We ran DFT-r2SCAN on the Zr self-interstitial (Zr_{i}) in monoclinic ZrO2 (q = +4) and found that its net Bader charge of one zirconium atom located 2.7 Å from the centre of the defect is 2.56 e, its avg. Bader charge (3 Zr sites, 3.0 Å from defect center) is 2.62 e, its net Bader charge of one zirconium atom located 3.2 Å from the centre of the defect is 2.65 e, its net Bader charge of one oxygen atom located 3.3 Å from the centre of the defect is -1.35 e, its net Bader charge of one zirconium atom located 3.3 Å from the centre of the defect is 2.67 e and its net Bader charge of one oxygen atom located 3.4 Å from the centre of the defect is -1.35 e.
We ran HSE06 on r2SCAN geometries on a Zn atom (bonded to 4 O; 3.43 Å from the defect) at an O vacancy holding one H (charge +1; as H on metal; the missing O was bonded to 4 In; nearest metals In at 2.1 Å, In at 2.1 Å, In at 2.4 Å, In at 2.5 Å and In at 3.6 Å) in amorphous In-Zn oxide (In:Zn = 1:1) (remark: such values missed their lab check; a learned potential made the glass) and found that its ⁶⁷Zn quadrupole coupling C_Q (eQV_zz/h) is 14.2 MHz.
When interstitial O in rutile MgF2 (space group P42/mnm) is calculated with DFT-r2SCAN (remark: the spin is unsure; a lower state may be missing), the unpaired electron number in the q = +2 state is 2, the unpaired electron number in the q = +1 state is 1, the unpaired electron number in the q = 0 state is 0.0, the unpaired electron number in the q = -1 state is 1, the local magnetic moment on the O atom in charge state +2, within its PAW sphere is 1.12 μ_B and the local magnetic moment on the O atom in charge state +1, within its PAW sphere is 0.63 μ_B.
We ran ωB97M-V/SMD//B3LYP-D4 with 12 explicit outer waters on the aqueous half-reaction [Fe(NH3)2(H2O)4]³⁺ + e⁻ ⇌ [Fe(NH3)2(H2O)4]²⁺ (remark: the method's mean absolute error on like measurements is 0.19 V) and found that its standard electrode potential vs SHE is 0.93 V.